DFT results

compound  symmetry  case  method  remark  result
gas-phase reaction Zr(NMe2)3(SH) → Zr(NMe2)3 + SH  -  -  ωB97M-V//PBE0-D3(BJ)  not checked against measurements  bond dissociation enthalpy at 298 K 405.7 kJ/mol; Gibbs energy of reaction at 298 K and 1 bar 364 kJ/mol; Gibbs energy of reaction at 500 K and 1 bar 334 kJ/mol; Gibbs energy of reaction at 700 K and 1 bar 305 kJ/mol
zinc-blende Si0.5Ge0.5  -  substitutional N impurity at the Si site, an ordered alloy, charge 0, spin 1/2, about Td symmetry, nucleus: Si with 4 Ge at 2.39 to 2.44 Å, 2.44 Å from the atom with the most spin, mean of 12 alike  HSE06  rough, as it's sensitive to the k-mesh; the isotropic part lacks core polarization  principal ²⁹Si hyperfine value (smallest in size) -3.73 MHz; principal ²⁹Si hyperfine value (middle in size) -4.64 MHz; principal ²⁹Si hyperfine value (largest in size) -6.92 MHz
Si(100)-p(2×2) (clean, buckled dimers)  -  N atom (bonded to N, and to Si of the surface) of intact adsorbed N2O, adsorbed at a surface density of 0.85 × 10¹⁴ per cm²  r²SCAN on r²SCAN+rVV10 geometries  at best metastable, as a reacted form is lower; less sure, as electrons probably drifted into a level that the hole pulls down  Bader charge of N (with the core hole, counting its charge) -0.84 e; adsorbate's gain of Bader electrons with the core hole (which overstates the charge transfer) 0.47
Rh(cod)Cp/purge/O2/purge cycle for thermal ALD of Rh on Rh(111)  -  doses: 10 Pa for 2 s then 100 Pa for 10 s, with 5 s purges, cod: 1,5-cyclooctadiene  a mean-field microkinetic model on rev-vdW-DF2 (worse than guessing on published processes)  this model missed its lab check; the model has no sink for the precursor's carbon, so any that stays limits growth; rests on which adsorbates are assumed to crowd each other; the precursor may go on decomposing, so the real window may end far lower; the film may be impure  lowest temperature of the ALD window (scanned from 50 to 400 °C) 200 °C
Cd  P6_3/mmc, #194  coherent twin boundary with (10-12) as the twin plane, with an in-plane translation away from the ideal structure  r2SCAN  rough  expansion normal to the fault 0.12 Å
gas-phase ion-pair formation e⁻ + SnCl2(NMe3) → SnCl(NMe3)⁺ + Cl⁻ + e⁻  -  -  PBE0-D3(BJ)//ωB97X-D3(BJ)  not checked against measurements  thermochemical threshold energy at 0 K 6.54 eV
Sc-doped layered hexagonal GaN (33.3% of cation sites, layers held flat)  -  film constrained in plane to the (0001) net of the wurtzite phase, equibiaxial strain -1%, alloy modeled by one Ga32Sc16N48 SQS  LDA  not checked against measurements  energy relative to the wurtzite film 372.2 meV per formula unit
the gas-phase dissociation TaO(OMe)⁺ → TaO⁺ + OCH3  -  -  ωB97M-V//ωB97X-D3(BJ)  not checked against measurements  dissociation energy at 0 K 5.26 eV
vacancy-compensated Ba-doped ZrO2 in the antipolar Pbca structure, 3.12% Ba on cation sites, 1.56% V_O on O sites  -  coherent with the (111) plane of the polar phase at +1% biaxial strain, in its own most stable orientation, one SQS supercell (Zr31BaO63)  r²SCAN+rVV10  -  effective coordination number of Ba 7.3; mean bond length of Ba 2.632 Å; effective coordination number of Zr 6.6; mean bond length of Zr 2.153 Å; effective coordination number of O 3.3; mean bond length of O 2.152 Å
hydrogenated amorphous silicon carbonitride (SiCN:H) with 39% H (modelled as Si36N22C28H54)  -  reaction Si-H + H2S → Si-SH + H2 of one molecule with one Si-H bond, mean over 3 typical bonds  rev-vdW-DF2 on r²SCAN+rVV10 geometries  barely checked against measurements; the glass is a bond-switching model; probably about 0.2 eV too low, to judge by coupled cluster on molecules  transition-state energy (relative to the free gas and the empty glass) 1.71 eV; activation barrier (from the molecule's lowest state beside the bond) 2.09 eV
gaseous H3PO3⁺  -  doublet, cation of: phosphonic acid  ωB97X-D3(BJ)  -  Hirshfeld charge on each OH group 0.12 e; Hirshfeld charge on the PH group 0.78 e; Hirshfeld charge on the O atom that bears no H -0.02 e; Hirshfeld spin population on each OH group 0.05; Hirshfeld spin population on the PH group 0.04; Hirshfeld spin population on the O atom that bears no H 0.86
hydroxylated (101) face of α-cristobalite (SiO2) bearing 4.9 Q³ silanols per nm²  -  etch step (*NH)(*O)2SiF + HF(g) + H2O(g) → (*NH)(*O)SiF2 + *OH + H2O(g) (HF breaking the Si-O back bond, with H2O as the proton's relay; NH in place of one of the site's O neighbours), periodic slab with a lateral area of 1.63 nm²  transition-state theory on r²SCAN+rVV10  this method missed its lab check on barriers; the products lie above the transition state  log10 of the rate constant of crossing the barrier in s⁻¹ (from the adsorbed state, 25 °C) -8.8; log10 of the rate constant of crossing the barrier in s⁻¹ (from the adsorbed state, 250 °C) -0.1; log10 of the rate constant of crossing the barrier in s⁻¹ (from the adsorbed state, 600 °C) 4.5
gaseous SbH2(NHMe)  -  name: dihydrido(methylamido)antimony  ωB97M-V//ωB97X-D3(BJ)  -  N 2p share of the orbital emptied by vertical ionization 74 %; H 1s share of the orbital emptied by vertical ionization 16 %; root-mean-square radius of the orbital emptied by vertical ionization 1.5 Å
free pair of neutral titanium and silver atoms  -  lowest-energy electronic solution found, interaction potential in units of the bare nucleus–nucleus Coulomb energy  scalar-relativistic r²SCAN  not checked against measurements  screening function (0.6 Å apart) 0.0400; screening function (0.7 Å apart) 0.0262; screening function (0.8 Å apart) 0.0175
NaZn4Sb3  P6_3/mmc, #194  DFT-r2SCAN optimised crystal structure  r²SCAN + Boltzmann transport with a constant mean free path  not checked against measurements; its Fermi surface is small, so slight doping could change this greatly; it has a gap, or nearly one, in some functional, so may be no metal  transverse orbital magnetoresistance Δρ/ρ (averaged over three axes, with field times mean free path at 100 T nm) 10 %; transverse orbital magnetoresistance Δρ/ρ (averaged over three axes, with field times mean free path at 1000 T nm) 220 %; longitudinal orbital magnetoresistance Δρ/ρ (averaged over three axes, with field times mean free path at 100 T nm) 3.9 %; longitudinal orbital magnetoresistance Δρ/ρ (averaged over three axes, with field times mean free path at 1000 T nm) 19 %
amorphous HfO2 with 6.7 OH per 100 Å² of surface  -  reaction ZrCl4 → ZrCl3* + Cl*, 1.19 nm² slab cell, gas phase at 10 Pa  transition-state theory on ωB97M-V//r²SCAN+rVV10  r2SCAN+rVV10 missed its lab check on sticking probabilities; includes a surface proton's move; one patch of a glass that a learned potential made; the product can fall back, so it assumes a further step that takes 1 s  log10 of the net rate per site in s⁻¹, ignoring competing reactions (150 °C) -4.2; log10 of the net rate per site in s⁻¹, ignoring competing reactions (250 °C) -3.2; log10 of the net rate per site in s⁻¹, ignoring competing reactions (350 °C) -2.6; log10 of the net rate per site in s⁻¹, ignoring competing reactions (450 °C) -2.1
Ru(cyclo-C(CHCH3)CHCHCHCH)* → Ru* + cyclo-C(CHCH3)CHCHCHCH* on Ru(10-11)  -  -  r²SCAN+rVV10//rev-vdW-DF2  the same calculation in rev-vdW-DF2 missed its lab check  activation barrier from the adsorbed reactant 0.26 eV
amorphous InGaZnO4  -  In atom (bonded to 5 O; 3.18 Å from the defect) at interstitial H (charge +1; as a hydroxyl; nearest metals Ga at 2.5 Å, Zn at 2.6 Å, Zn at 2.7 Å, In at 2.7 Å and Zn at 3.1 Å)  HSE06 on r²SCAN geometries  such values missed their lab check, which had only other elements; a learned potential made the glass; the sign means little, as η is near 1  quadrupole coupling C_Q of ¹¹⁵In 275 MHz
Sr-substituted polar orthorhombic HfO2 with Sr on 3.12% of cation sites and 1.56% of the O sites vacant to compensate it  -  (111)-oriented film at -3% epitaxial strain, biaxial, one Hf31SrO63 special quasirandom structure, uniform switching through the Pbcm phase, oxygen ions passing through the cation planes  LDA  not checked against measurements  switching barrier 127.4 meV per formula unit; energy of the reversed state relative to the start, with the dopants left in place -2.8 meV per formula unit; spontaneous polarization (half the charge switched along c) 62.8 μC/cm²
amorphous oxide with a metal composition of In:Ga:Zn = 1:3:2  -  O atom (bonded to 1 In, 1 Ga and 2 Zn; 2.45 Å from the defect) at an O vacancy (charge +2; the missing O was bonded to 2 In and 2 Zn; nearest metals In at 2.0 Å, In at 2.2 Å, Zn at 2.7 Å, Zn at 3.2 Å and Zn at 3.7 Å)  LAK on r²SCAN geometries  such values missed their lab check; a learned potential made the glass; the sign means little, as η is near 1  quadrupole coupling C_Q of ¹⁷O -3.33 MHz
CH3CHO on the (111) surface of iridium  -  -  detailed balance with unit sticking on r²SCAN+rVV10//rev-vdW-DF2  the same calculation in rev-vdW-DF2 missed its lab check on binding energies  log10 of the desorption rate constant in s⁻¹ (200 °C) 6.3; log10 of the desorption rate constant in s⁻¹ (300 °C) 8.3; log10 of the desorption rate constant in s⁻¹ (400 °C) 9.7
non-polar orthorhombic HfO2 (space group Pbcn) doped with 3.12 cat.% Te  -  fully relaxed Hf31TeO64 supercell, one special quasi-random structure  r²SCAN+rVV10  not checked against measurements  energy relative to the polar Pca21 phase 70.4 meV per formula unit
gas-phase silylation Rh(EtCp)(CO)2 + SiH4 → Rh(SiH3)(CO)2 + EtCpH  -  EtCpH: 1-ethylcyclopentadiene  transition-state theory with Eckart tunneling on PW6B95-D3(BJ)//ωB97X-D3(BJ)  not checked against measurements; part of the path wasn't followed, so the barrier may be higher  log10 of the rate constant in cm³ molecule⁻¹ s⁻¹ (100 °C, high-pressure limit) -32.4; log10 of the rate constant in cm³ molecule⁻¹ s⁻¹ (200 °C, high-pressure limit) -28.3; log10 of the rate constant in cm³ molecule⁻¹ s⁻¹ (300 °C, high-pressure limit) -25.6; log10 of the rate constant in cm³ molecule⁻¹ s⁻¹ (400 °C, high-pressure limit) -23.7
Co  P63/mmc  cleavage through a sheet of Re on Co sites in the (0001) plane, 4.78 Re per nm² or 1 per 4 primitive cells of the plane, neutral cell, cut between atomic planes 1.98 Å apart  r²SCAN on rescaled PBEsol geometries  the same calculation in PBEsol missed its lab check  change in the relaxed work of separation per Re atom (its segregation energy from the crystal to the new surface, negative if it embrittles) 0.30 eV; relative change in the relaxed work of separation (from the pure crystal's) 5.3 %
amorphous In-Ga-Zn oxide (In:Ga:Zn = 1:1:2)  -  In atom (bonded to 5 O; 2.96 Å from the defect) at an O vacancy holding one H (charge -1; as H on metal; the missing O was bonded to 2 Ga and 1 Zn; nearest metals In at 1.8 Å, Zn at 2.1 Å, Ga at 2.7 Å, In at 3.0 Å and Ga at 3.1 Å)  HSE06 on r²SCAN geometries  such values missed their lab check, which had only other elements; a learned potential made the glass; it may ionize in a larger cell; metals trap two of the electrons, and in HSE06 such forms are almost never as stable as charge +1; the sign means little, as η is near 1  quadrupole coupling C_Q of ¹¹⁵In -247 MHz
gas-phase dissociation ZnCl2(thf)⁻ → ZnCl2⁻ + THF  -  thf: tetrahydrofuran  ωB97M-V//ωB97X-D3(BJ)  not checked against measurements  dissociation energy at 0 K 0.27 eV
Nb substituting for one Si atom at a depth of 4.9 Å in Ni/Si-terminated NiSi(111)  -  indices refer to a cell with b < a < c  rev-vdW-DF2  this method missed its lab check on pure metals  substitution energy (Nb taken from solid Nb, Si returned to solid Si) 1.66 eV
interfacial F in the Mo(110)/N-TaN(0001) coincidence interface (N-terminated TaN, WC structure type)  -  1 solute per 1.05 nm², 15:14 surface unit cell match, twist angle 0.4°, TaN strain 1.4% and -0.7%  PBEsol  the same calculation in r2SCAN missed its lab check; an idealized interface, with no sites tried inside the TaN; the fracture surfaces are metastable  Rice-Wang change in the work of separation per solute atom (negative if embrittling) (solute on the Mo fracture surface) -3.99 eV
gas-phase dissociative ionization e⁻ + Sn(iPr)(NMe2)3 → Sn(iPr)(NMe2)2 + NMe2⁺ + 2 e⁻  -  -  ωB97M-V//ωB97X-D3(BJ)  not checked against measurements; a ground state's spin is unsure; the ion is taken intact, though it has a lower isomer  thermochemical threshold energy at 0 K 11.35 eV
the gas-phase dissociative ionization e⁻ + CuCl(SMe2) → CuCl + Me2S⁺ + 2 e⁻  -  -  ωB97M-V//ωB97X-D3(BJ)  not checked against measurements  thermochemical threshold energy at 0 K 10.27 eV
amorphous HfF4  -  reaction Hf* + 4 F* + 2 HCOOH(g) → Hf vacancy + HfF2(HCOO)2(g) + 2 HF(g) at a top Hf atom (originally bonded to 6 F), lateral cell area of 1.39 nm²  RPBE//r²SCAN+rVV10  r2SCAN+rVV10 missed its lab check on which materials etch; one site of one small amorphous model  overall reaction energy per atom removed 1.50 eV
amorphous In-Ga-Zn oxide (In:Ga:Zn = 3:1:2)  -  O atom (neighbours Zn at 1.92 Å (which has 5 O), In at 2.07 Å (5 O), In at 2.10 Å (6 O)), defect-free, quenched sample 1, 1 eV broadening, energy scale calibrated to ZnO's measured peak  r²SCAN with half a core hole  not checked against measurements; a learned potential made the glass  peak cross-section of the O K-edge absorption (1st of 3 peaks) 0.75 Mb; peak cross-section of the O K-edge absorption (2nd of 3 peaks) 0.98 Mb; peak cross-section of the O K-edge absorption (3rd of 3 peaks) 0.55 Mb